Calculated properties

1. F at the Σ3 (111)[1-10] symmetric tilt grain boundary in fcc Cu, one solute atom per 0.66 nm²: r²SCAN (remark: not checked against measurements) ΔE$_{seg}$,FS from substitutional bulk Cu, minimum-energy site on either fracture surface, negative if bound -2.43 eV